r2SCAN+rVV10 run on rubidium lithium chloride (Rb2LiCl3) in Cmcm finished: average volume per atom = 27.3 Å3/atom
r2SCAN run on Zn5Se4S in R3m finished: crystal density = 5.07 g/cc, decomposition energy ΔEd (compound minus competing phases) = 8 meV/atom, cohesive energy Ec = 2.91 eV atom⁻¹
r2SCAN run on magnesium zinc oxide (Mg2ZnO3) in P-3m1 finished: modulus of rigidity = 104 GPa, Young's modulus = 261 GPa
r2SCAN+U run on iridium vanadium oxide (IrVO5) in C2/c finished: crystal density = 5.86 g/cc, decomposition energy ΔEd (compound minus competing phases) = 54 meV/atom, electronic DOS g(EF) = 0.11 per eV per atom
r2SCAN run on cerium platinum antimonide (CePtSb) in F-43m finished: formation energy per atom = -1.26 eV atom⁻¹
r2SCAN run on ZrMn6Ga2Sn4 intermetallic in P6/mmm finished: modulus of rigidity = 59 GPa, Young's modulus = 144 GPa
HSE06 run on Cr2(PO4)(P2O7) in C2/c finished: magnetic moment per atom = 0.31 Bohr magnetons per atom
r2SCAN run on FeCo5Ga2 intermetallic in I4/mmm finished: largest local moment = 3.04 Bohr magnetons, spontaneous magnetization = 1.37 T, absolute value of the spin polarization at EF = 17 %, energy advantage of parallel spin alignment over the best alternative arrangement = 22 meV per magnetic atom
HSE06 run on sulphohalite (Na6(SO4)2ClF) finished: theoretical electronic band gap = 6.72 eV
r2SCAN run on potassium iridium sulfide (KIrS2) in R-3m finished: bulk modulus = 78 GPa
r2SCAN run on β-V3S finished: crystal density = 6.17 g/cc, decomposition energy ΔEd (compound minus competing phases) = 32 meV/atom, cohesive energy Ec = 4.87 eV atom⁻¹, electronic DOS g(EF) = 0.63 per eV per atom
HSE06 run on zircon-type PrCrO4 finished: formation energy per atom = -2.53 eV atom⁻¹
r2SCAN run on Pt2Bi3 intermetallic in P63/mmc finished: formation energy per atom = -0.20 eV atom⁻¹
r2SCAN+rVV10 run on sodium strontium arsenide (NaSrAs) in P-62m finished: crystal density = 3.85 g/cc, decomposition energy ΔEd (compound minus competing phases) = -78 meV/atom, cohesive energy Ec = 3.12 eV atom⁻¹
HSE06 run on BaErCuSe3 in Cmcm finished: average volume per atom = 25.6 Å3/atom
r2SCAN run on Li4ZrNbTe2O12(1-10) in P1 (remark: perhaps lowered by a distortion) finished: E_surf = 0.73 J/m2
r2SCAN run on RhCu8 in I4/mmm finished: magnetic moment per atom = 0.00 Bohr magnetons per atom
r2SCAN+U run on Ba2Ag2VF12 in P-1 finished: crystal density = 5.05 g/cc, decomposition energy ΔEd (compound minus competing phases) = 23 meV/atom
r2SCAN run on Tc3Ni in P63/mmc finished: average volume per atom = 13.2 Å3/atom
r2SCAN run on hafnium silicide (Hf5Si3) in P63/mcm, (10-11) face finished: work function φ = 3.63 eV
r2SCAN run on K2Al2As2O7 in P-3m1 finished: formation energy per atom = -2.33 eV atom⁻¹
the RPA on a reaction (on r2SCAN's orbitals) run on YAsS4 in P-1 finished: RPA reaction energy for release of solid S = -0.40 eV per S atom
r2SCAN+rVV10 run on Cs2SnBi2 in Ibam finished: magnetic moment per atom = 0.00 Bohr magnetons per atom
r2SCAN run on Cs2SiF6 in Fm-3m finished: formation energy per atom = -3.43 eV atom⁻¹; vs experiment: formation enthalpy -2801 kJ/mol, or -3.226 eV/atom (298 K)